Calculated properties

orthorhombic Al6Os2FeTi2Hf [Imm2, #44] / LAK (remark: doubtful: it includes the strain energy of another functional's geometry) / energy of mixing from HfTi2Os3Al6 and HfTi2Fe3Al6 in the Imm2 structure: -7.309 meV/atom